Computed values

ZnCd₂SeTe₂ (space group Cmc2₁), (010) surface plane, thickness t = 11.4 Å
functional: WC
ionization potential: 5.47 eV

FeSeS (space group P2₁3)
functional: DFT (LDA)
remark: doubtful
hole mass (harmonic mean over directions): 2.000 m_e